ordered Hf0.25Ti0.75Zn2 (P3m1) by r2SCAN meta-GGA -> states at the Fermi level per eV per atom of its element (Hf 5d) 0.83, states at the Fermi level per eV per atom of its element (Ti 3d) 1.01, states at the Fermi level per eV per atom of its element (Zn 3d) 0.015
Fe6NiPt (Cmmm) by r2SCAN meta-GGA -> states at the Fermi level per eV per atom of its element (Fe 3d) 0.39, states at the Fermi level per eV per atom of its element (Ni 3d) 0.87, states at the Fermi level per eV per atom of its element (Pt 5d) 0.22
Ni5Ge (Cmme) by r2SCAN meta-GGA -> states at the Fermi level per eV per atom of its element (Ni 3d) 1.03, states at the Fermi level per eV per atom of its element (Ge 4s) 0.052, states at the Fermi level per eV per atom of its element (Ge 4p) 0.18
ScCo2Sn (P63/mmc) by r2SCAN meta-GGA -> states at the Fermi level per eV per atom of its element (Sc 3d) 0.44, states at the Fermi level per eV per atom of its element (Co 3d) 0.53, states at the Fermi level per eV per atom of its element (Sn 5s) 0.012, states at the Fermi level per eV per atom of its element (Sn 5p) 0.21
WC-type vanadium mononitride by r2SCAN meta-GGA -> states at the Fermi level per eV per atom of its element (V 3d) 0.19, states at the Fermi level per eV per atom of its element (N 2p) 0.013
YHf2P3 (P-3m1) by r2SCAN meta-GGA -> states at the Fermi level per eV per atom of its element (Y 4d) 0.34, states at the Fermi level per eV per atom of its element (Hf 5d) 0.50, states at the Fermi level per eV per atom of its element (P 3p) 0.11
ZrPd8Ga2 (C2/m) by r2SCAN meta-GGA -> states at the Fermi level per eV per atom of its element (Zr 4d) 0.86, states at the Fermi level per eV per atom of its element (Pd 4d) 0.25, states at the Fermi level per eV per atom of its element (Ga 4s) 0.12, states at the Fermi level per eV per atom of its element (Ga 4p) 0.41
Sr4GaSn (C2/c) by r2SCAN meta-GGA -> states at the Fermi level per eV per atom of its element (Sr 4d) 0.28, states at the Fermi level per eV per atom of its element (Ga 4s) 0.025, states at the Fermi level per eV per atom of its element (Ga 4p) 0.37, states at the Fermi level per eV per atom of its element (Sn 5s) 0.018, states at the Fermi level per eV per atom of its element (Sn 5p) 0.12